Simulation summary

Q: What does r2SCAN give for ZrTi2N3 [R32, no. 155]?
A: The energy of formation is -1.80 eV/atom.

Task: estimate the PET-MAD-S 1.6 (machine-learned potential) result for CsNaPdH2 [I4mm, no. 107].
Answer: energy of formation -0.22 eV/atom

Task: estimate the r²SCAN+D3(BJ)+SOC result for Hf2Ir [I4/mmm, no. 139].
Answer: energy of formation -0.71 eV/atom

Q: What does HSE06 give for SnAs2Se4 [R-3m, no. 166] (remark: doubtful: it includes the strain energy of another functional's geometry)?
A: The energy of formation is -0.12 eV/atom.